DFT results

compound, symmetry, method, result
ilmenite-type lithium metaarsenate, -, HSE06 hybrid DFT, calculated E_g 5.85 eV
Cs8At3Br4, C2/m, r2SCAN+rVV10, average Cs Bader charge 0.78 e; average At Bader charge -0.80 e; average Br Bader charge -0.86 e
Ag3In, C2/m, r2SCAN meta-GGA, spectral reflectance R(λ) at 450 nm 73 %; spectral reflectance R(λ) at 550 nm 75 %; spectral reflectance R(λ) at 633 nm 76 %; spectral reflectance R(λ) at 650 nm 76 %
Sc2ZrF11, Ibam, r2SCAN meta-GGA, electron effective mass along b 48 m0
Rb7H5Se, Cmcm, r2SCAN+rVV10, electron effective mass 1.60 m0
RbBaRhF6, F-43m, HSE06 hybrid DFT, calculated lowest direct bandgap 4.64 eV; calculated band gap with SOC 4.55 eV
Mg2FeCo3, R-3m, r2SCAN meta-GGA, L* 85; CIELAB a* -1; CIE b* 5; chroma (C*_ab) 5
Fe3Ir4, I4/mmm, r2SCAN meta-GGA, unscreened Drude plasma energy 5.37 eV; lowest principal unscreened plasma frequency 3.24 eV; −Re(ε)/Im(ε) at a wavelength of 633 nm 0.32; fraction of incident sunlight absorbed by an opaque specimen 29 %; luminous transmittance of a 10 nm thick film 13 %; spectral width of the hyperbolic regime 0.00 eV
K2Li2NpS4, C2/m, r2SCAN meta-GGA, mean Bader atomic volume of potassium 21.9 Å3; mean Bader atomic volume of lithium 3.4 Å3; mean Bader atomic volume of neptunium 19.3 Å3; mean Bader atomic volume of sulfur 34.9 Å3
Ho6FeSb2, P-62m, r2SCAN+rVV10, "number of electrons in occupied 5p states per Sb atom 3.8; antimony 5p band centre (filled states only, Fermi level at zero) -3.13 eV"
C10H13NO, P1, r2SCAN meta-GGA, r²SCAN bandgap excluding SOC 4.33 eV
La2CoPtN, P4/mmm, r2SCAN meta-GGA, average La Bader charge 1.57 e; average Co Bader charge 0.10 e; average Pt Bader charge -1.62 e; average N Bader charge -1.61 e